First-principles data

## V3MoO6 (R3)
r2SCAN+U, under hydrostatic pressure results
bulk modulus under hydrostatic pressure: 216.1 GPa

## D019 Fe3Ga (P63/mmc)
r2SCAN, under hydrostatic pressure results
bulk modulus under hydrostatic pressure: 152 GPa